Computed values

At the r²SCAN level, a neutral Cu vacancy (site 2 of 7) in Pd2Cu13 (P-1) (30-atom cell) shows an electronic density of states near the Fermi level (within about 0.4 eV) of 0.304 states/eV per atom.